compound; space group; theory; result
Hf3Te2; I4/mmm; r²SCAN+rVV10; "mass per unit volume 10.60 g cm⁻³; atomisation energy per atom 5.72 eV/atom; density of states at the Fermi energy 0.378 per eV per atom"
KCrS2; R-3m; DFT-PBE; "mass per unit volume 3.12 g cm⁻³; formation energy with respect to competing phases -31 meV atom⁻¹; atomisation energy per atom 3.73 eV/atom"
Li5FeN3; Cc; DFT-r2SCAN; "mass per unit volume 2.73 g cm⁻³; formation energy with respect to competing phases 24 meV atom⁻¹; atomisation energy per atom 3.49 eV/atom"
Gd3Mg5Ag; P-62m; DFT-PBE; "mass per unit volume 4.92 g cm⁻³; atomisation energy per atom 2.45 eV/atom; density of states at the Fermi energy 0.98 per eV per atom"
Ca3Ga2Sn2; Immm; DFT-r2SCAN; "mass per unit volume 4.32 g cm⁻³; formation energy with respect to competing phases 10 meV atom⁻¹; atomisation energy per atom 3.31 eV/atom; density of states at the Fermi energy 0.25 per eV per atom"
Cs3ZnH5; I4/mcm; DFT-r2SCAN; "mass per unit volume 3.75 g cm⁻³; atomisation energy per atom 2.01 eV/atom"
CsCl-type LuIr; -; DFT-r2SCAN; "mass per unit volume 16.43 g cm⁻³; formation energy with respect to competing phases -108 meV atom⁻¹; atomisation energy per atom 6.74 eV/atom; density of states at the Fermi energy 0.31 per eV per atom"
B3AsO6; P31m; r²SCAN+rVV10; "mass per unit volume 3.32 g cm⁻³; formation energy with respect to competing phases 252 meV atom⁻¹; atomisation energy per atom 5.92 eV/atom"